Calculated properties

TiV2Sb (Ama2) | r²SCAN | absolute value of eQV_zz/h at the antimony nucleus 33.8 MHz | highest Sb NQR frequency 9.57 MHz